rock-salt MgS by HSEsol -> static dielectric constant κ 14.2; vs experiment: static permittivity 11 (rock salt)
Bi4O3(BO3)2 (space group P21/c) by LDA -> calculated electronic band gap 2.84 eV; vs experiment: band gap 3.02 eV
H$_{4}$B$_{2}$O$_{4}$ (space group No. 14), geometry optimized at the r²SCAN+rVV10 level by RPA -> formation energy from the elements -1.42 eV/atom; vs experiment: H4B2O4 (phase not stated): formation enthalpy -1410 kJ/mol (single crystal, 298.15 K, solution reaction calorimetry)
calcium copper oxide (Ca$_{2}$CuO$_{3}$) (space group No. 71) by PBE+D3 -> formation energy from the elements -2.26 eV/atom
Rb$_{4}$Ge(P$_{2}$S$_{6}$)$_{2}$ (space group No. 15), geometry optimized at the r²SCAN+rVV10 level by GLLB-SC -> calculated E$_{g}$^dir 3.72 eV
cesium hafnium fluoride (Cs$_{2}$HfF$_{6}$) (space group No. 164) by r2SCAN-L -> calculated electronic band gap 7.72 eV
ZnMn2O4 (space group I41/amd) by revPBE -> formation energy from the elements -1.52 eV/atom; vs experiment: formation enthalpy -1337 kJ/mol, or -1.9796 eV/atom (hetaerolite, 298.15 K)
orthorhombic SiS$_{2}$ by RPBE (remark: it relaxed far from the starting structure) -> formation energy from the elements -0.70 eV/atom; vs experiment: formation enthalpy -250.6 kJ/mol (298 K)